Simulation summary

At the r2SCAN meta-GGA level, CePt2Zn in P63/mmc shows an electric field gradient V_zz at Zn of 6.63 ×10²¹ V/m², a η of the EFG at Zn of 0.00, an absolute value of eQV_zz/h at the zinc nucleus of 19.6 MHz and a maximum zinc nuclear quadrupole resonance (NQR) frequency of 5.87 MHz. According to r2SCAN+rVV10, PbThCl14 in P1 has an electric field gradient V_zz at Pb of -26.0 ×10²¹ V/m², a η of the EFG at Pb of 0.81, an electric field gradient V_zz at Th of -34.6 ×10²¹ V/m², a η of the EFG at Th of 0.85, an absolute value of eQV_zz/h at the thorium nucleus of 2599 MHz and a maximum thorium nuclear quadrupole resonance (NQR) frequency of 705 MHz.